Compound, Case, Method, Remark, ²H quadrupole coupling constant C_Q [MHz], Electric field gradient asymmetry parameter
low-density non-crystalline InGaZnO4 (mass density 4.75 g/cm³), "H atom (of a hydroxyl; nearest O at 0.989 and 1.81 Å; its O has Ga at 1.94 Å (which has 4 O), Zn at 2.19 Å (4 O), Zn at 2.21 Å (4 O)) at interstitial H (charge +1; as a hydroxyl; nearest metals Ga at 2.4 Å, Ga at 2.6 Å, Zn at 2.7 Å, Zn at 2.9 Å and In at 3.2 Å)", LAK on r²SCAN geometries, "such values missed their lab check, which had only other elements; a learned potential made the glass", 0.224, 0.05